VPd2Ag (P4/mmm), Cu substituting for Pd, 1 in 16; hybrid DFT (HSE06); substitutional energy 0.66 eV
AlN (aluminum nitride) (F-43m), silver substituting for aluminum, 1 in 27; DFT-PBEsol; substitutional energy 7.40 eV
magnesium mercury telluride (MgHg6Te7) (Cm), arsenic substituting for tellurium (site 7 of 7), 1 in 21; hybrid DFT (HSE06); substitutional energy 1.27 eV
yttrium tungsten nitride (YWN2) (Pnma), phosphorus substituting for nitrogen (next to 3 W and 3 Y), 1 in 16; BEEF-vdW; substitutional energy 2.32 eV
magnesium cadmium zinc telluride (MgCd2ZnTe4) (C2), bismuth substituting for tellurium (site 1 of 5), 1 in 16; SevenNet-0+D3(BJ) (machine-learned potential); substitutional energy 1.24 eV
La4Ti3O12 (R-3), Mo substituting for Ti (site 2 of 2), 1 in 6; DFT (r2SCAN); substitutional energy 4.57 eV
AgH3NBr (P21/m), phosphorus substituting for nitrogen, 1 in 12; optB88-vdW (remark: doubtful: it includes the strain energy of another functional's geometry); substitutional energy 1.38 eV
Ti-Cr compound TiCr2 (Fd-3m), molybdenum substituting for chromium, 1 in 16; DFT-PBEsol; substitutional energy 0.34 eV
Ti-Cu-Al compound TiCu2Al (Fm-3m), germanium substituting for titanium, 1 in 8; r²SCAN+SOC; substitutional energy 1.86 eV
CaAsSe3 (P1), chlorine substituting for selenium (site 4 of 6), 1 in 18; DFT (r2SCAN) (remark: doubtful: the cell, or its vacuum, may be too small for this result); substitutional energy -0.72 eV
CoTeS, selenium substituting for sulfur in a sheet, 1 in 12; DFT-PBEsol; substitutional energy 0.12 eV
Ti-Al compound TiAl2 (I41/amd), silver substituting for titanium, 1 in 8; PET-OMat-S (machine-learned potential); substitutional energy 1.58 eV
Cu3PSe4 (Pmn21), C substituting for P, 1 in 4; PET-OMat-S+D3(BJ) (machine-learned potential); substitutional energy 2.30 eV
Ti2MoCo (P4/mmm), Mn substituting for Co, 1 in 8; DFT-PBEsol; substitutional energy 0.49 eV
Ga4Al4AsSb7 (Cm), Mg substituting for Al (site 4 of 4), 1 in 12; AM05 (remark: doubtful: it includes the strain energy of another functional's geometry); substitutional energy 0.19 eV
Y6ScGaN8 (R-3m), C substituting for N (site 2 of 4), 1 in 24; DFT-PBEsol; substitutional energy 4.22 eV
yttrium aluminum carbide (YAlC) (Cmcm), zinc substituting for aluminum, 1 in 12; SevenNet-0 (machine-learned potential); substitutional energy 0.83 eV
phi-AgIn2 (I4/mcm), tungsten substituting for indium, 1 in 16; MACE-MPA-0 (machine-learned potential); substitutional energy 2.99 eV
Y-Ir-Ni-Ga compound Y2Ir4NiGa3 (C222), zinc substituting for gallium (4-fold site), 1 in 9; PET-MAD-S 1.6 (machine-learned potential); substitutional energy 0.80 eV
titanium cobalt palladium arsenide (Ti3Co2Pd2As4) (Pm), platinum substituting for palladium (10-fold site), 1 in 6; DFT-PBEsol; substitutional energy 0.08 eV
zirconium tantalum platinum selenide (ZrTa2Pt2Se10) (P3m1), bismuth substituting for platinum (site 2 of 2), 1 in 6; DFT (LDA) (remark: doubtful: it includes the strain energy of another functional's geometry); substitutional energy 1.17 eV
Zn2OSe (I-42d), arsenic substituting for selenium, 1 in 8; MS1 (remark: doubtful: it includes the strain energy of another functional's geometry); substitutional energy 2.08 eV
YSc6N7 (Immm), As substituting for N (site 4 of 4), 1 in 14; DFT (LDA) (remark: doubtful: it includes the strain energy of another functional's geometry); substitutional energy 4.55 eV
GaB2P3 (P3m1), zinc substituting for gallium (site 1 of 2), 1 in 8; hybrid DFT (HSE06) (remark: doubtful: it includes the strain energy of another functional's geometry); substitutional energy 0.09 eV
palladium nickel germanide (PdNiGe) (P4/nmm), silver substituting for germanium, 1 in 8; PET-OMat-S (machine-learned potential); substitutional energy 2.07 eV
Ca2Pt2Sn (C2/m), Ge substituting for Sn, 1 in 6; PET-OMat-S (machine-learned potential); substitutional energy 0.04 eV
L12 AuCu3 (Pm-3m), Ge substituting for Au, 1 in 8; hybrid DFT (HSE06) (remark: doubtful: it includes the strain energy of another functional's geometry); substitutional energy 0.39 eV
Cu2GeS3 (Imm2), Pb substituting for Cu, 1 in 10; PET-MAD-S 1.6 (machine-learned potential); substitutional energy 1.22 eV
Li-Sr-Bi compound LiSrBi (P4/nmm), zinc substituting for lithium, 1 in 8; DFT-PBEsol; substitutional energy 1.24 eV
Ca-Rh-Sn compound CaRh3Sn2 (P6mm), strontium substituting for calcium, 1 in 6; PET-OMat-S (machine-learned potential); substitutional energy 0.02 eV
ZrTi2N (Cmmm), Sn substituting for Ti, 1 in 18; MACE-MPA-0 (machine-learned potential); substitutional energy 1.54 eV
WSTe, arsenic substituting for tellurium in a sheet, 1 in 12; PET-OMat-S (machine-learned potential); substitutional energy 0.20 eV